Calculated properties

Task: estimate the transition-state theory on rev-vdW-DF2//r2SCAN+rVV10 (no better than guessing on published processes) result for the initial uptake of tricarbonyl(trimethylenemethane)ruthenium after the inhibitor pyridine (100 Pa; a layer with a one-molecule gap in each cell wherever it stays) on clean C54 TiSi2(001) versus amorphous SiO2 with 4.1 OH groups per nm² (under 10 Pa of precursor) (remark: this method missed its lab check on sticking probabilities; first steps on ideal surfaces, not a film's selectivity; one patch of a glass that a learned potential made; the limits are for a further step that takes 1 s or no time; the reference surface relaxed to a lower form; the slab has a lower form; this approach missed its lab check on selectivity; uptake on TiSi2(001) is rough).
Answer: lower bound on log₁₀(r_TiSi2(001)/r_SiO2) at 250 °C -9.6, lower bound on log₁₀(r_TiSi2(001)/r_SiO2) at 350 °C -8.1, upper bound on log10(r_TiSi2(001)/r_SiO2) at 250 °C -7.2 and upper bound on log10(r_TiSi2(001)/r_SiO2) at 350 °C -4.1

Task: estimate the PBEsol result for amorphous solid Ir65C35 (quenched from the melt) (remark: some light atoms bonded to each other; a learned potential made the glass).
Answer: shortest C–C distance 1.39 Å, minimum C–Ir interatomic distance 1.83 Å and shortest Ir–Ir distance 2.48 Å

Q: What does ωB97M-V//r2SCAN+rVV10 give for the reaction Ni* + Cl* + Hacac(g) → Ni(acac)* + HCl(g) at the added Ni atom (originally bonded to 4 Cl) on NiCl2(10-14) with one added NiCl2 unit (periodic surface cell, 1.44 nm² in area) (remark: not checked against measurements)?
A: The ΔE_uptake of the ligand is -0.82 eV.

Task: estimate the B3LYP-D4/C-PCM with 12 explicit outer waters result for the aqueous species LaF3(OH)(H2O)3⁻ (capped trigonal prismatic, singlet).
Answer: av. La–F bond distance 2.418 Å, mean La–O(hydroxido) bond length 2.491 Å, average La–OH₂ bond length 2.707 Å, number of hydrogen bonds donated to outer-sphere water molecules 6 and number of hydrogen bonds accepted from outer-sphere water molecules 11

Q: What does a collision-limit estimate on PBE0-D3(BJ) give for the gas-phase reaction NbF5(AsH3) → NbF5 + AsH3 (remark: not checked against measurements; at the collision or kT/h limit)?
A: The upper-bound log10 k(p→∞) at 200 °C, with k in s⁻¹ is 13.0.

Q: What does r2SCAN give for an O atom (bonded to 1 In and 2 Ga; 1.53 Å from the defect) at an O vacancy holding one H (charge +1; as H on metal; the missing O was bonded to 1 In and 2 Ga; nearest metals Ga at 2.1 Å, Ga at 2.5 Å, In at 3.1 Å, Ga at 3.2 Å and Ga at 3.6 Å) in amorphous In-Ga oxide (In:Ga = 2:1) (remark: not checked against measurements; a learned potential made the glass; without the cell's charged background, about 0.2 eV higher per unit of positive charge; with the core hole its sign may differ)?
A: The initial-state O 1s core-level shift (CLS) from the mean O binding energy in the defect-free film is 0.17 eV and the initial-state chemical shift of the O 1s XPS binding energy from the same atom's defect-free value is 0.64 eV.

Q: What does r2SCAN give for substitutional Al at the N site in an amorphous HfO2 stack between TiN(001) electrodes with 5.2 extra O/nm² (at interface 1, 0.7 Å away from the last atomic plane of the electrode, bonded to 1×Hf and 5×Ti, 8.6×10¹³ cm⁻²) (remark: one site in one model; the defect moves or rebonds away from this site; includes another atom's leaving its site)?
A: The Al–O bond length, the shortest bond of the Al atom is 1.74 Å and the Q_Bader(Al) is 1.99 e.

Task: estimate the harmonic transition-state theory on r2SCAN+rVV10//rev-vdW-DF2 result for the surface reaction CCHOH_ads → CCHO_ads + H_ads on single-crystal Ir(111) (remark: the same calculation in rev-vdW-DF2 missed its lab check on barriers).
Answer: log10(k_f/s⁻¹) at 200 °C 7.8, log10(k_f/s⁻¹) at 300 °C 8.8, log10(k_f/s⁻¹) at 400 °C 9.4 and log10 of the site-normalized backward rate constant in s⁻¹ at unit coverages, 300 °C 9.2

Task: estimate the rev-vdW-DF2//r2SCAN+rVV10 result for the reaction C4H10O3P* + H2 → BuPO3H2 + H* at a full inhibitor layer of butylphosphonic acid (bound by BuPO3H2 → PC4H10O3* + ½ H2; 5.4 per nm²) on bare Cu(111) slab (1.48 nm² of surface per supercell) (remark: r2SCAN+rVV10 missed its lab check on layers' densities and losses; the saddle may be that of another motion; the top comes before the co-reactant splits).
Answer: transition-state level, with the zero of energy at the separated reactants 0.96 eV

Task: estimate the DD-PBE0 result for a peroxide center from intrinsic hole trapping (q = +2) in amorphous indium-gallium-zinc oxide with a metal atom ratio of 1:3:6 (on atoms within a few Å of an O site at the VBM, initial O–Zn bond lengths 1.96, 1.96, 2.02 and 2.04 Å) (remark: a learned potential made the glass; not checked against measurements, and a related check on crystals missed; a single hole may be bound too weakly; one site in one model; a lower form of another sort isn't counted).
Answer: correlation energy U -0.98 eV

Task: estimate the DD-r2SCAN result for a hydrogen interstitial (H_i) in zincblende Si0.5Ge0.5 (ordered alloy, total magnetic moment 0 μB for q = +1 and 1 μB for q = 0, metastable configuration for q = 0) (remark: one charge is never the lowest (negative U)).
Answer: (0/+) CTL above the VBM 0.77 eV and donor ionization energy (0/+) 0.33 eV

Task: estimate the PBEsol result for the band of the wag of H bonded to two Ga (one mode per cell) at the reacting site after the step H2O(g) → OH* + H* (at an adatom and the nearest rest atom (bare Ga and bare Ga)) on clean GaN(0001)-2×2 with Ga adatoms (1.0 nm² cell) (remark: not checked against measurements; the product may have lower forms; rough, from few k-points).
Answer: IR band intensity per simulation cell (sum over both field directions parallel to the surface) 110 km/mol

Task: estimate the r2SCAN result for interstitial H in WN [Pm-3m] (most stable site, H next to 6 W).
Answer: H Bader charge -0.49 e and QTAIM atomic basin volume of H 3.5 Å3

Task: estimate the RPBE//rev-vdW-DF2 result for CH3N(CH3)CCH on the mixed aluminum/nickel-terminated NiAl (110) surface (remark: the same calculation in rev-vdW-DF2 missed its lab check).
Answer: adsorption energy (negative values indicate binding) -1.36 eV and energy of formation from CH4(g), NH3(g) and H2(g) 5.92 eV

Q: What does ωB97X-D3(BJ) give for gaseous Se2⁻ (doublet, anion of: diselenium)?
A: The zero point energy (ZPE) is 0.022 eV and the harmonic vibrational frequency is 357 cm-1.

Task: estimate the ωB97X-D3(BJ) result for gaseous InF2Br⁻ (doublet, anion of: bromodifluoroindium).
Answer: zero point energy (ZPE) 0.095 eV

Task: estimate the r2SCAN result for an O atom (bonded to 4 Zn; 2.74 Å from the defect) at an O vacancy holding two H (charge +2; as one H on metal and a hydroxyl; the missing O was bonded to 2 In and 1 Ga; nearest metals Ga at 1.8 Å, In at 2.4 Å, Zn at 2.9 Å, In at 3.0 Å and In at 3.7 Å) in amorphous InGaZnO4 quenched at 270 K/ps (remark: such values missed their lab check; a learned potential made the glass).
Answer: NQCC C_Q for ¹⁷O -1.94 MHz and EFG tensor asymmetry 0.76

Task: estimate the rev-vdW-DF2 result for Al(CH3)3* on Mo(110) (remark: some starts fell apart, so it may be short-lived).
Answer: ΔZPVE on adsorption -0.02 eV, adsorbate-induced work function change, one adsorbate per 1.12 nm² -0.65 eV and maximum harmonic vibrational wavenumber of the adsorbate 3004 cm-1

Task: estimate the RPBE on rescaled r2SCAN geometries result for a free-standing 0.47 nm thick (111) film of Al3Sc [Pm-3m] (2 atomic layers, 300 K, current along [1-21]) (remark: not checked against measurements).
Answer: ballistic conductance normalised to width 5.57 G₀/nm, Sharvin conductance per unit cross section G_Sh/A 0.904 ×10¹⁵ S/m², ballistic conductance per area normalized to the bulk value 1.63 and CRTA conductivity divided by the bulk value at identical τ 0.826

Task: estimate the r2SCAN result for a Ga atom (neighbours O at 1.86, 1.92, 1.92, 2.04 and 2.13 Å; nearest metal Zn at 3.02 Å; 4.85 Å from the defect) at an O vacancy (charge +1; the missing O was bonded to 3 Ga; nearest metals Ga at 1.6 Å, Ga at 2.7 Å, Ga at 2.8 Å, Ga at 3.1 Å and Ga at 3.4 Å) in a-GaZnO (Ga:Zn = 5:1) (remark: not checked against measurements; a learned potential made the glass; this method's Ga and In couplings were 30 to 70% too small in two measured radicals; the isotropic part lacks core polarization; this form is never the stable one in HSE06).
Answer: ⁶⁹Ga Fermi-contact hyperfine constant 68.6 MHz, ⁶⁹Ga hyperfine tensor principal component with the smallest absolute value 66.6 MHz, principal ⁶⁹Ga HFCC (middle in magnitude) 66.9 MHz and principal ⁶⁹Ga hyperfine coupling constant of largest magnitude 72.4 MHz

Q: What does r2SCAN molecular dynamics give for one impact of a neutral 6.8 eV Xe atom on bare (111) face of Pt (incident at 30° from the normal, on a line that passes 0.61 Å from Pt at the top and 0.42 Å from Pt 2.3 Å below the top, slab at 0 K, depths below the host's highest atom, negative above it) (remark: one trajectory, not a mean)?
A: The kinetic energy of the impinging particle at a simulation time of 1.3 fs is 6.86 eV, the kinetic energy of the impinging particle at a simulation time of 24 fs is 6.91 eV, the kinetic energy of the impinging particle at a simulation time of 44.4 fs is 6.89 eV, the kinetic energy of the impinging particle at a simulation time of 65 fs is 6.55 eV, the kinetic energy of the impinging particle at a simulation time of 86.6 fs is 5.29 eV and the kinetic energy of the impinging particle at a simulation time of 113.2 fs is 1.34 eV.

Task: estimate the RPA+rSE@PBEsol//r2SCAN+rVV10 result for the HfCl4 + clean bixbyite In2O3(111) system (undissociated, 0.56 molecules/nm²) (remark: not checked against measurements; partly dissociated, with a bond stretched by over 18%; at best metastable, as a reacted form is lower in r2SCAN+rVV10).
Answer: E_ads (negative for stable adsorption) -2.67 eV

Q: What does LAK on r2SCAN geometries give for a Ga atom (bonded to 5 O; 3.75 Å from the defect) at an O vacancy holding two H (charge 0; as two H on metals; the missing O was bonded to 1 In and 3 Zn; nearest metals Zn at 1.9 Å, Zn at 1.9 Å, In at 2.1 Å, Zn at 2.2 Å and In at 3.6 Å) in amorphous In-Ga-Zn oxide (In:Ga:Zn = 5:1:6) (remark: such values missed their lab check; a learned potential made the glass)?
A: The C_Q (e²qQ/h) of ⁷¹Ga is -22.3 MHz.

Task: estimate the r2SCAN + harmonic transition-state theory result for a regular Si-O bond near the interface of HfO2/SiO2 on Si0.75Ge0.25(001) strained to Si (0.5 Å into the amorphous SiO2 from interface 1, the upper (001) face of Si0.75Ge0.25 against SiO2, total charge 0, reaction: Si-O + NH3 → Si-NH2 + H-O) (remark: one path at one site in one model; the products have a lower arrangement; only H's modes are counted; no tunnelling; not checked against measurements).
Answer: KIE (k_H/k_D) of the reverse reaction at 125 °C 3.0 and KIE (k_H/k_D) of the reverse reaction at 400 °C 2.2